Simulation summary

[DFT-PBEsol] BaZn₂Sb₂ in Pnma: formation energy from the elements = -0.53 eV per atom
[DFT-r2SCAN] HfZrCN in I4̄m2, boron substituting for carbon, substituted fraction x = 1/8: electronic DOS in a window of about ±0.4 eV centered on the Fermi energy = 0.232 states/eV per atom
[DFT-PBEsol] (112̄0)-oriented Zr₄AlC₂Sb surface in P6̄m2, 8.3 Å slab: electronic DOS in a window of about ±0.2 eV centered on the Fermi energy = 0.538 states/eV per atom
[DFT-PBEsol] (1 0 0)-oriented CaPtCuGa₂ surface in P4/nmm, 8.5 Å slab: surface energy γ = 1.13 J/m2
[DFT-HSE06] La₂NiCuGe₂ in P6̄m2: calculated Eg = 0.00 eV
[PET-OMat-S+D3(BJ) (machine-learned potential)] Li₃AlGa₂O₆ in C2/m, neutral vacancy on the lithium sublattice (site 2 of 2), 36-atom cell, μi = μi(pure element): defect formation enthalpy ΔHf = 4.45 eV
[DFT-r2SCAN] In3Ga3PAs5 in Cm, Ge substituting for Ga (site 2 of 3), 11.1% Ge (remark: doubtful: the k-mesh, or the interpolation on it, may be too coarse): ⟨dNN⟩ (dopant site, 4-fold coordination) = 2.503 Å, relative change in volume per atom = 0.934 %
[DFT-r2SCAN] GaPSe3Te in P1, Al substituting for Ga, 1 in 6: substitution energy E_sub = -0.60 eV
[EV93] (1 0 0)-oriented Cd₄SnSe₅ surface in I4/mmm, 8.0 Å slab: IP = 4.83 eV
[PET-OMat-S (machine-learned potential)] Y₂TiPd₉ in P4/mmm, neutral yttrium interstitial, 24-atom cell, μi = μi(pure element) (remark: doubtful: the cell's symmetry or starting geometry may have kept it from a lower structure): defect formation enthalpy ΔHf = 5.30 eV
[DFT-r2SCAN] Y2Pt4Al3Ge in P-4m2, neutral Ge interstitial, 30-atom cell: largest displacement of a host atom = 0.545 Å
[DFT-PBEsol] Mg₄IrCu₂, film with its surfaces parallel to the (0001) planes, ~14 Å thick, indexed on the ordered crystal's axes: work function Φ = 3.40 eV
[DFT-r2SCAN] (112̄0)-oriented RbNaTeBr₆ surface in P312, 14.7 Å slab: IP = 6.31 eV
[rVV10] 6R-tantalum diselenide, gold substituting for tantalum (site 1 of 2), substituted fraction x = 1/8: electronic DOS in a window of about ±0.4 eV centered on the Fermi energy = 0.577 states/eV per atom
[DFT-PBEsol] CaFeO₂Cl in C2/m (remark: not the ground state): net spin moment = 0.77 μ_B/atom
[DFT-HSE06] Cd₃InGaO₆ in R3m: formation energy from the elements = -1.34 eV per atom
[DFT-PBEsol] Ti₅IrGa₂ in I4/mmm, neutral antisite gallium on the titanium sublattice (next to 2 Ga, 4 Ir and 8 Ti), periodic cell with 32 atoms: electronic DOS in a window of about ±0.4 eV centered on the Fermi energy = 0.853 states/eV per atom
[DFT-r2SCAN] Ag₂ZnAsS₄ in I4̄, neutral antisite silver on the arsenic sublattice, periodic cell with 32 atoms: electronic DOS in a window of about ±0.4 eV centered on the Fermi energy = 0.228 states/eV per atom
[optB88-vdW] Sn7Ge4Si in P3m1, neutral Ge interstitial, 36-atom cell: electronic DOS in a window of about ±0.4 eV centered on the Fermi energy = 0.262 states/eV per atom
[DFT-PBEsol] In₃AlAs₂Sb₂ in Amm2, neutral fluorine interstitial, 32-atom cell, μi = μi(pure element): defect formation enthalpy ΔHf = -3.18 eV
[MACE-MPA-0 (machine-learned potential)] InGa₅Al₂N₈ in P3m1, neutral copper interstitial, 48-atom cell, μi = μi(pure element): defect formation enthalpy ΔHf = 3.57 eV
[DFT-HSE06] Ta₃Si₅C₈ in P3m1, niobium substituting for tantalum (site 1 of 3), 16.7% Nb doping: electronic DOS in a window of about ±0.4 eV centered on the Fermi energy = 0.233 states/eV per atom
[HSE12] (1 0 0)-oriented In₂AlAs₃ surface in C2, 12.6 Å slab: calculated minimum direct band gap = 1.822 eV
[optB88-vdW] Pd₂Au₁₆In₉ in Cm, widely separated impurity pair: electronic DOS in a window of about ±0.4 eV centered on the Fermi energy = 0.327 states/eV per atom